DFT results

With HSE06, we obtain for ordered W0.5Mo0.5GeSi (space group P4/mmm) a mean density of states in a window of roughly ±0.4 eV centred on EF of 0.091 states/eV per atom.
Calculations on Sc5P4O (space group I4) with HSE06 yield a mean density of states in a window of roughly ±0.4 eV centred on EF of 0.166 states/eV per atom.
Calculations on MgRuCoSi (space group F-43m) with WC yield a mean density of states in a window of roughly ±0.4 eV centred on EF of 0.668 states/eV per atom.
Calculations on a lead-for-silicon substitution (Pb_{Si}) (5-fold site) in CaCu4Si3 (space group P4/mmm) (1 in 12) with vdW-DF2 yield a mean density of states in a window of roughly ±0.4 eV centred on EF of 0.345 states/eV per atom.
Calculations on CaLa2SbN (space group P4/mmm) with HSE06 yield a mean density of states in a window of roughly ±0.4 eV centred on EF of 0.519 states/eV per atom.
With HSE06, we obtain for Ge substituting for Sb (site 4 of 4) in In5GaAs2Sb4 (space group Pm) (1 in 8) a mean density of states in a window of roughly ±0.4 eV centred on EF of 0.390 states/eV per atom.
With MS0, we obtain for Zr substituting for Nb (8-fold site) in Nb5W4 (space group I4/mmm) (1 in 15) a mean density of states in a window of roughly ±0.4 eV centred on EF of 0.834 states/eV per atom.
With HSE06, we obtain for CuSbTe (space group P213) a mean density of states in a window of roughly ±0.4 eV centred on EF of 0.449 states/eV per atom.
Calculations on Hf2TaSe3Te3 (space group P1) with HSE06+D3(BJ) yield a mean density of states in a window of roughly ±0.4 eV centred on EF of 0.307 states/eV per atom.
Calculations on a nickel-for-platinum substitution (Ni_{Pt}) (8-fold site) in Pt2AuZn7 (space group P3m1) (1 in 6) with optB88-vdW yield a mean density of states in a window of roughly ±0.4 eV centred on EF of 0.322 states/eV per atom.
Calculations on a neutral Sc vacancy (next to 2 As, 1 Ge and 3 Te) in Sc4GeAsTe2 (space group P2/m) (32-atom cell) with SOGGA11 yield a mean density of states in a window of roughly ±0.4 eV centred on EF of 0.227 states/eV per atom.
With r²SCAN, we obtain for Ga substituting for W in WRh3 (space group P63/mmc) (8.33% Ga) a mean density of states in a window of roughly ±0.4 eV centred on EF of 0.665 states/eV per atom.
With SCAN+rVV10, we obtain for a neutral tantalum antisite on the titanium site (Ta_{Ti}) (site 2 of 3) in Ti3TaAl2N2 (space group P3m1) (32-atom cell) a mean density of states in a window of roughly ±0.4 eV centred on EF of 0.383 states/eV per atom.
With MGGAC, we obtain for YPtPdIn (space group P-3m1) a mean density of states in a window of roughly ±0.4 eV centred on EF of 0.515 states/eV per atom.
With SOGGA, we obtain for Mg2NiAu4 (space group I4/mmm) a mean density of states in a window of roughly ±0.4 eV centred on EF of 0.304 states/eV per atom.
With WC, we obtain for Ta4Nb3 (space group C2/m) a mean density of states in a window of roughly ±0.4 eV centred on EF of 1.357 states/eV per atom.
With r2SCAN+SOC, we obtain for a lanthanum-for-yttrium substitution (La_{Y}) in YCuP (space group I41md) (1 in 10) a mean density of states in a window of roughly ±0.4 eV centred on EF of 0.394 states/eV per atom.
With HSE12s, we obtain for a gold-for-zinc substitution (Au_{Zn}) in Cu2ZnGeSTe3 (space group Cm) (1 in 4) a mean density of states in a window of roughly ±0.4 eV centred on EF of 0.209 states/eV per atom.
With r²SCAN, we obtain for a tantalum-for-hafnium substitution (Ta_{Hf}) in ordered Hf0.5Zr0.5N (space group P-6m2) (12.5% Ta) a mean density of states in a window of roughly ±0.4 eV centred on EF of 0.255 states/eV per atom.
With r²SCAN, we obtain for a neutral francium vacancy (V_{Fr}) in Fr2KRuF6 (space group Fm-3m) (30-atom cell) (remark: doubtful: the run may have ended in a false, metastable or unconverged electronic or spin state) a mean density of states in a window of roughly ±0.4 eV centred on EF of 0.277 states/eV per atom and a spin polarization near the Fermi level of -98.65 %.
Calculations on BaHg2AlGe (space group C2) with BLYP yield a mean density of states in a window of roughly ±0.4 eV centred on EF of 0.307 states/eV per atom.
Calculations on Fe4Co5Ni7 (space group P2/m) with PBEsol yield a mean density of states in a window of roughly ±0.4 eV centred on EF of 0.919 states/eV per atom, a spin polarization near the Fermi level of -45.98 % and a maximum local spin moment of 2.744 Bohr magnetons.
Calculations on HfW2MoSi7As (space group Amm2) (close pair) with WC yield a mean density of states in a window of roughly ±0.4 eV centred on EF of 0.279 states/eV per atom.
With HISS, we obtain for a neutral Rh vacancy (7-fold site) in La3Rh7Au2 (space group C2/m) (36-atom cell) a mean density of states in a window of roughly ±0.4 eV centred on EF of 0.437 states/eV per atom.
Calculations on Ba5InAl5 (space group P-6m2) with r²SCAN yield a mean density of states in a window of roughly ±0.4 eV centred on EF of 0.617 states/eV per atom.
With PBEsol, we obtain for La2Pt4Ga3Si (space group C222) a mean density of states in a window of roughly ±0.4 eV centred on EF of 0.538 states/eV per atom.
With HSE06, we obtain for a neutral In vacancy (next to 12 Sr) in Sr7In3O2 (space group P2/m) (24-atom cell) a mean density of states in a window of roughly ±0.4 eV centred on EF of 0.288 states/eV per atom.
With HSE06, we obtain for a neutral tellurium vacancy (V_{Te}) (5-fold site) in Hf2InTe4 (space group P2/m) (28-atom cell) a mean density of states in a window of roughly ±0.4 eV centred on EF of 0.335 states/eV per atom.
Calculations on HfTiMoPd (space group P4mm) with MS-PBEl yield a mean density of states in a window of roughly ±0.4 eV centred on EF of 0.686 states/eV per atom.
With PBEsol, we obtain for a molybdenum-for-vanadium substitution (Mo_{V}) in Y2VIr3 (space group R-3m) (1 in 4) a mean density of states in a window of roughly ±0.4 eV centred on EF of 0.592 states/eV per atom.
With optPBE-vdW, we obtain for an arsenic-for-selenium substitution (As_{Se}) (next to 3 Ta) in HfTaS2Se2 (space group Cm) (1 in 12) a mean density of states in a window of roughly ±0.4 eV centred on EF of 0.329 states/eV per atom.
Calculations on Ag4Al3 (space group I4mm) with r²SCAN yield a mean density of states in a window of roughly ±0.4 eV centred on EF of 0.319 states/eV per atom.